Calculated properties

When the chalcopyrite AgInSe2 (110) surface [I-42d] (thickness t = 6.4 Å) is calculated with DFT (PBEsol), the surface energy γ is 0.33 J/m².